Calculated properties

Formula	Symmetry	Theory	Remark	Bulk modulus B [GPa]
half-Heusler MgPtSb	F-43m	DFT-PBEsol	-	103
BaZnGa2Mg	I-4m2	DFT-PBEsol	-	47
ordered ZrTiGe0.5Si0.5	P4mm	DFT-HSE06	-	141
ordered Hg0.4Zn0.6S0.8Se0.2	R3m	PET-OMAD-S (machine-learned potential)	-	65
PtCu3Ag2	P-3m1	DFT-HSE06	-	128
Ba2MnZn2Sb2O2	I4/mmm	DFT-PBEsol	-	61
AgPt3Cu2Al2	Fmmm	EAM (force field)	doubtful: it relaxed to a cell whose proportions differ from the given one's by over 8%	179
K2NaRbAg2Bi2	Pm	DFT-PBEsol	-	18